DFT results

With an optimally tuned hybrid (PBE-based), we obtain for Cs2Cd3S4 in Ibam a tuned short-range exact-exchange admixture of 30.0 % and a spatial spread of the Wannier orbital on which the hybrid functional is tuned of 2.70 Å². Calculations on Cs4Rb2MgV2PoO8 in P-3m1 with an optimally tuned hybrid (PBE-based) yield a tuned short-range exact-exchange admixture of 48.8 % and a spatial spread of the Wannier orbital on which the hybrid functional is tuned of 4.04 Å². Calculations on ordered MgHf0.25Ti0.75N2 in P2/m, monoclinic with an optimally tuned hybrid (PBE-based) yield a tuned short-range exact-exchange admixture of 18.2 % and a spatial spread of the Wannier orbital on which the hybrid functional is tuned of 1.73 Å². Calculations on NaMg2GaTe4 in Pmn21, orthorhombic with an optimally tuned hybrid (PBE-based) yield a tuned short-range exact-exchange admixture of 38.9 % and a spatial spread of the Wannier orbital on which the hybrid functional is tuned of 2.93 Å².